DFT results

melt-quenched amorphous InGaZnO$_{4}$ (quench rate 270 K/ps), O atom (neighbours Ga at 1.81 Å (which has 4 O), Ga at 1.82 Å (4 O), Zn at 2.00 Å (4 O); 2.37 Å from the defect) at an O vacancy (charge +2; the missing O was bonded to 1 In, 1 Ga and 1 Zn; nearest metals Zn at 2.0 Å, In at 2.3 Å, Ga at 2.5 Å, Zn at 3.1 Å and In at 3.3 Å) by r2SCAN ΔSCF (remark: not checked against measurements; a learned potential made the glass; without the cell's charged background, about 0.2 eV higher per unit of positive charge) -> ΔBE(O 1s) relative to the O mean in the defect-free film 1.03 eV